First-principles data

Task: estimate the r2SCAN result for MgCdSi2As4 [I-4].
Answer: conduction-band effective mass 0.23 m₀

Task: estimate the HSE06 result for ordered Mg0.2Zn0.8Te [I-4m2].
Answer: conduction-band effective mass 0.13 m₀